crystal  space group  case  functional  remark  result
zinc-blende SiGe  -  substitutional B on the Ge site complexed with a vacant Si site, an ordered alloy, charge -1, C3v symmetry, local vibrational mode: the 2nd highest of 3, in a phonon gap  RPBE at r²SCAN's lattice  its lab check passed, but had no case like this; the ground state's spin is unsure; another spin is lower in r2SCAN  harmonic wavenumber (64-site cell, one k-point) 277 cm-1
SiCl4 adsorbed on Ni-terminated δ-Ni2Si(100) (axes b < a < c) precovered with 15.3 Si per nm²  -  1.05 nm² cell  rev-vdW-DF2  -  longest Cl-Si bond length within the adsorbate 2.04 Å
In-Ga-O in the amorphous phase (In:Ga at. ratio 1:2)  -  O atom (neighbours Ga at 1.83 Å (which has 4 O), In at 2.04 Å (5 O), In at 2.12 Å (5 O); 2.56 Å from the defect) at interstitial H (charge -1; as H on metal; nearest metals Ga at 1.7 Å, In at 1.9 Å, Ga at 3.1 Å, Ga at 3.2 Å and In at 3.2 Å)  HSE06 ΔSCF on r²SCAN geometries  not checked against measurements; a learned potential made the glass; usually not the lowest form at this charge; includes a lasting rearrangement of the glass; without the cell's charged background, about 0.2 eV higher per unit of positive charge  core-level O 1s binding-energy shift (relative to its element's mean in the defect-free film) 0.01 eV
Pt2Si  I4/mmm  brittle cleavage parallel to the (001) crystallographic plane, cleaved between atomic layers 1.49 Å apart, one surface Si-terminated and the other Pt-terminated  r2SCAN meta-GGA  not checked against measurements  relaxed work of separation (both faces together, in the 1×1 cell) 3.77 J/m²; rigid work of separation (both faces together, unrelaxed) 3.93 J/m²; peak traction (in rigid separation) 27.3 GPa; opening at the peak traction 0.6 Å; rigid work of separation per broken bond 0.64 eV
surface reaction Al(CH3CH(CH2)CH3)Cl2(ads) → Al(CH3CH(CH2)CH3)Cl(ads) + Cl(ads) on aluminum-terminated Ni2Al3(10-11)  -  -  RPBE//rev-vdW-DF2  -  activation barrier from the adsorbed reactant 0.33 eV; energy of the transition state relative to the gas-phase reactant -1.15 eV
InGaZnO4  P2/m  substitutional Rh on the Ga site, spin-1 center with charge 0 and pseudo-Cs symmetry, Ga/Zn row-ordered model  PBEsol on HSE06 geometries  -  net spin on all the Ga atoms 0.02 electrons; net spin on all the In atoms 0.00 electrons; net spin on all the O atoms 0.59 electrons; net spin on all the Rh atoms 1.33 electrons; net spin on all the Zn atoms 0.05 electrons
GaN(10-10), with one NH2 on each top Ga and one H on each top N, after replacing 6.1 NH2 per nm² by Cl  -  0.99 nm² cell  r²SCAN+rVV10  -  highest occupied level of the slab's upper half (relative to vacuum) -7.07 eV; lowest unoccupied level of the slab's upper half (relative to vacuum) -4.80 eV
(111) face of silicon with one OH grafted onto each outermost silicon atom  -  band of the Si-O stretch of OH bonded to Hf and Si (2 modes per cell) at the reacting site after the step O-H* + HfCl4 → O-HfCl3* + HCl, 1.2 nm² surface cell  rev-vdW-DF2  not checked against measurements; an idealized termination; the product may have lower forms  infrared intensity (per cell, field normal to the surface) 25 km/mol
InP  -  substitutional Sn on the In site complexed with a H interstitial defect, charge-state-specific ground-state geometry  r2SCAN meta-GGA  -  relaxation volume (charge 0) 9.3 Å³; slope of the formation energy with tensile biaxial strain in the (001) plane (charge 0) -36 meV/%; slope of the formation energy with tensile strain under uniaxial stress along [110] (charge 0, minimum over orientations) -38 meV/%; slope of the formation energy with tensile strain under uniaxial stress along [110] (charge 0, maximum over orientations) 2 meV/%
initially bare NbN(100) after substitution of 1.3 N/nm² by O  -  removal of one surface atom as NbO(g), 0.78 nm² supercell  r²SCAN+rVV10  not checked against measurements; a rebuilt layer, which a real surface needn't reach; an upper bound  removal energy (at the easiest site found, with any ligands taken from the surface) 7.46 eV
the reaction N2O* → N2* + O* on Mo(110) precovered with 10.7 CO per nm²  -  1.12 nm² cell  r²SCAN+rVV10//rev-vdW-DF2  the same calculation in rev-vdW-DF2 missed its lab check on clean surfaces' barriers; the layer rearranges into a higher form than its reference, and a lower one may exist  reverse activation barrier from the separately adsorbed products 3.02 eV
diamond(100)-(2×1):H (one H on each dimer atom) with 2.0 HCl/nm² adsorbed  -  1.01 nm² supercell  r²SCAN+rVV10  a rebuilt layer, which a real surface needn't reach; from a provisional projection  mean Cl-C ICOHP (added Cl bonded to 1 C) -7.26 eV; mean Cl-C bond order ICOBI (added Cl bonded to 1 C) 0.89
monoclinic HfO2(-111) with hydroxyl coverages of 2.3 OH/nm² (terminal) and 2.3 OH/nm² (bridging)  -  reaction O-AlMeCl* + H2O → O-AlCl(OH)* + CH4 (co-reactant's ligand exchange; following O-H* + AlMe2Cl → O-AlMeCl* + CH4; the grafted Al is bonded to one O and one OH of the surface), 1.31 nm² supercell  HSE06-D3(BJ)//r²SCAN+rVV10  r2SCAN+rVV10 missed its lab check on barriers; a higher saddle may lie on the way; a lower path may exist; the barrier may be largely the molecule's release from another site  activation barrier (from the adsorbed state) 1.82 eV; transition-state energy (relative to the separated reactants) 0.46 eV; reverse barrier (from the adsorbed products) 2.10 eV
bond-switching model of amorphous SiO2 at normal density  -  reaction Si-O + HCl → Si-Cl + H-O of one molecule with one Si-O bond, single typical site: bond length 1.61 Å, Si under attack with 4 O neighbors, departing O with 2 Si neighbors and a bond angle of 146°  PBE0-D3(BJ) on r²SCAN+rVV10 geometries  the same calculation in r2SCAN+rVV10 missed its lab check on reaction energies; the glass is a bond-switching model; the attacked bond doesn't fully break  reaction energy (from the free gas and the empty glass, negative if favourable) 1.15 eV
theta-Al2O3  C2/m  vacant O site, on O bonded to 3 Al at 1.79 Å on average, magnetization 0 μB per cell at charge 0 and 1 μB per cell at charge -1  HSE06 hybrid DFT  -  mass-weighted displacement ΔQ between the charge states (0/-1) 1.49 amu^½ Å; largest displacement of an atom between the charge states (0/-1) 0.13 Å
SiH2Cl2 adsorbed on bare Re(0001)  -  coverage 0.95 per nm², reacted: split into SiH2Cl (on Re) and Cl (on Re), 1 Si-Cl bond opened  rev-vdW-DF2  the same calculation in r2SCAN+rVV10 missed its lab check; other products may be lower  reactive adsorption energy from the gas (negative if exothermic) -2.80 eV
adsorbed CHCHCCHCHC on Pt(111)  -  -  RPBE//rev-vdW-DF2  the same calculation in rev-vdW-DF2 missed its lab check  formation energy (against CH4(g) and H2(g)) 8.18 eV
supported Ni2 cluster on the bare (10-10) facet of ZnO in the wurtzite (B4) structure  -  best structure from the search, no reaction with the substrate  HSE06+D3(BJ)//r²SCAN+rVV10  the same calculation in r2SCAN+rVV10 missed its lab check  binding energy per atom against free atoms (positive if bound) 2.60 eV
Ge-centred dangling bond with O₂Ge back-bonds near the interface of GeO2 on Ge(001), model #2  -  1.1 Å into the amorphous GeO2 from interface 1, total charge 0, reaction: Ge-H + H2O → Ge-OH + H2  HISS  one path at one site in one model; an end point may not be fully relaxed; not checked against measurements  energy of the initial state relative to the neutral passivated site alone and H2O in the gas 0.00 eV
an O vacancy with added Cl near the interface of amorphous HfO2 on amorphous SiO2  -  1.2 Å into the amorphous HfO2 from interface 1  HSE06 hybrid DFT  one site in one model; a nearby site is lower; a lower state of another sort isn't counted; a lower structure may be missing; includes a wider rearrangement of the stack; not checked against measurements  binding energy (positive if bound) relative to a free Cl atom (Fermi level at the VBM of amorphous HfO2) 0.94 eV; binding energy (positive if bound) relative to a free Cl atom (Fermi level at mid-gap of amorphous HfO2) 3.71 eV
bare rutile SnO2(110)  -  ordered monolayer of the carboxylic acid C12H24O3 (R-COOH → RCOO* + H*, R = 11-hydroxyundecyl, H* on a surface anion)  rev-vdW-DF2  this kind of calculation missed its lab check; sensitive to the slab's thickness; at one density or more, not every molecule is bonded to the surface; at one density or more, protons moved, so the layer isn't quite the equation's product  packing density with the lowest energy per molecule (out of 2.33, 3.11 and 4.66) 2.33 molecules/nm²
substitutional Zn on an Hf site near the amorphous HfO2/amorphous InGa3Zn2O8 interface  -  within a-InGa3Zn2O8, 0.1 Å beyond interface 1, first shell of 6 O  HSE06 hybrid DFT  one site in one model; a metastable level; includes a wider rearrangement of the stack; involves a charge at which the stack's own anions bond to each other; not converged with the cell's size; this method missed its lab check; includes rebonding  vertical level above valence band of amorphous InGa3Zn2O8 (charge +1 to 0) 3.44 eV; relaxation energy after the vertical transition (charge +1 to 0) 1.67 eV; mass-weighted displacement ΔQ between the charge states (+1/0) 6.9 amu^½ Å
clean InN(0001)-(2×2) with In adatoms  -  reaction CH4(g) → CH3* + H* (dissociative adsorption; CH3 goes to the In rest atom and H to the In adatom) at an adatom and the nearest rest atom (bare In and bare In), 1.30 nm² supercell  rev-vdW-DF2//r²SCAN+rVV10  not checked against measurements; its electronic state is in doubt; the surface has already gained unpaired spins  adsorption energy before reaction (negative if bound) -0.20 eV
(001) superlattice composed of the perovskites SrTiO3 and SrHfO3  -  2 and 2 cation planes in turn, stress-free, space group Pmc21  r²SCAN+rVV10  not checked against measurements  effective coordination number of Ti 5.3; largest displacement of Ti from its ideal site 0.19 Å; mean bond length of Hf 2.065 Å; shortest bond of Hf 2.048 Å; effective coordination number of Hf 6; largest displacement of Hf from its ideal site 0.08 Å
Ir(111) with fcc-site O at one-quarter-monolayer coverage in a (2×2) arrangement  -  gain peak (mostly the bend of CH bonded to two C and Ru; the 3rd highest in wavenumber of 3 such) in the infrared difference spectrum (after less before, reacting groups only, field normal to the surface, 20 cm-1 line width) of the step RuCp2 → C10H9Ru* + H* (RuCp2 dissociates at a C-H bond of a ring), 1.0 nm² surface cell  r²SCAN+rVV10  such values missed their lab check in r2SCAN+rVV10; the product may have lower forms  harmonic wavenumber 1006 cm-1
a-Si3N4 with 4.3 NH2/nm² and 4.3 NH/nm²  -  etch step (*N)2Si(OH)2 + H2O(g) + H2O(g) → (*N)Si(OH)3 + *NH + H2O(g) (H2O breaking the Si-N back bond, with a second H2O as the proton's relay; once the site has reacted with 1 H2O), attack on the 1.74 Å bond of the Si with pre-reaction bonds to O (1.65, 1.66 Å) and N (1.74, 1.74 Å), in a cell of 1.16 nm²  r²SCAN+rVV10  not checked against measurements; one patch of a glass that a learned potential made; one site of one small amorphous model; the surface is metastable, as it has a lower form  co-adsorption energy of both molecules before reaction (negative if bound) -1.21 eV; reaction energy (from the separated reactants to the separated products, at the best site found) -1.45 eV
gallium-doped Hf0.75Zr0.25O2 in the polar Pca2_1 phase, Ga on 12.5% of cation sites with compensating V_O on 3.12% of O sites  -  unstressed, disorder represented by a single Hf21Zr7Ga4O62 quasirandom cell  r²SCAN+rVV10  -  mean static permittivity (at fixed strain) 22.9; static permittivity along the long axis a (at fixed strain) 19.1; static permittivity along b (at fixed strain) 23.7; static permittivity along the polar axis c (at fixed strain) 26.0
reaction Mo(Cp)* + H* → Mo* + CpH* on Si-terminated Mo5Si3(110)  -  -  rev-vdW-DF2  this method puts whole depositions too far uphill  reaction energy (each species adsorbed separately) 2.25 eV
H/Ge(100)-(2×1) (1 ML, one H per dimer atom)  -  Mo atom (in Cl2MoO2; bonded to 2 O and 2 Cl, and to Ge of the surface) of reacted MoO2Cl2 (inserted into a surface Ge-Ge bond), surface coverage 0.78 nm⁻²  PBEsol ΔSCF on r²SCAN+rVV10 geometries  its lab check passed, but had no case like this; its calibration, in a metal, may not carry over; other products may be lower; less sure, as electrons probably drifted into a level that the hole pulls down; less sure for a transition metal in a compound  core-level Mo 3d5/2 binding energy (from the vacuum level of the adsorbate-free surface, calibrated to one measured line) 235.32 eV
Cu2O  Pn-3m  substitutional Cl on the O site complexed with a vacant O site, charge-state-specific ground-state geometry  DD-r²SCAN  not checked against measurements  lowest principal value of the elastic dipole (positive if it expands the crystal) (charge +1, Fermi level at the valence band top) -0.1 eV; middle principal value of the elastic dipole (positive if it expands the crystal) (charge +1, Fermi level at the valence band top) 0.0 eV; highest principal value of the elastic dipole (positive if it expands the crystal) (charge +1, Fermi level at the valence band top) 0.8 eV
the aqueous cleavage of the Si-C bond of SiF3-CH3 (a cluster model of a low-k organosilicate) by F⁻  -  1 further explicit water, etchant at 1 mol/L, associative path  ωB97M-V/SMD//B3LYP-D4  this method missed its lab check; with so few waters the separated reactants lie too high, so the etchant seems too reactive  electronic energy of the reactant complex relative to the separated reactants -9.9 kJ/mol
gas-phase dissociation PtCl2(PMe3)⁻ → PtCl2⁻ + PMe3  -  -  ωB97M-V//ωB97X-D3(BJ)  not checked against measurements  dissociation energy at 0 K 1.07 eV